Calculated properties

## gaseous SiMe3(NMe2), name: (dimethylamino)trimethylsilane (DMATMS)
binary-encounter-Bethe (BEB) theory on G0W0 levels//ωB97X-D3(BJ) results
remark: not checked against measurements
total electron-impact ionization cross section at 70 eV: 21.8 Å²
total electron-impact ionization cross section at 100 eV: 21.0 Å²
total electron-impact ionization cross section at 200 eV: 16.4 Å²
total electron-impact ionization cross section at 500 eV: 9.44 Å²
total electron-impact ionization cross section at 1000 eV: 5.68 Å²